DFT results

With r²SCAN, we obtain for an Ir₃Hf electrode on ZrO₂ (remark: a learned potential made the glass) a work function of the parted electrode of 4.09 eV and a unrelaxed work of separation of 3.14 J/m².

With r²SCAN+rVV10, we obtain for Cmcm Hf3AlN(001) on F-43m ZnSe(110) (remark: this method failed a lab check: work of separation) a work of separation of 1.72 J/m².